DFT results

formula  space group  theory  remark  E_f [eV atom⁻¹]  expt.
B-ditantalum pentoxide  -  r2SCAN  -  -3.11  Ta2O5 (β): formation enthalpy = -489 kcal/mol (powder, 298.15 K, combustion bomb calorimetry)
Ca2Pd2Bi  P4/mbm, tetragonal  HSE06  doubtful: it includes the strain energy of another functional's geometry  -0.81  -
BaZnGe  P63/mmc, hexagonal  PBEsol  -  -0.49  -
Ti4AuGaC2  P-6m2  MACE-MPA-0 (machine-learned potential)  -  -0.74  -
LaIrO4  P21/c, monoclinic  BEEF-vdW  doubtful: it includes the strain energy of another functional's geometry  -1.89  -
PtPd3Te8  P-3m1, trigonal  PBEsol  -  -0.38  -
Ge2O3  R-3, rhombohedral  MACE-MPA-0 (machine-learned potential)  doubtful: it includes the strain energy of another functional's geometry  -1.61  -
V4Fe4Ir5  I4/m, tetragonal  PBEsol  -  -0.31  -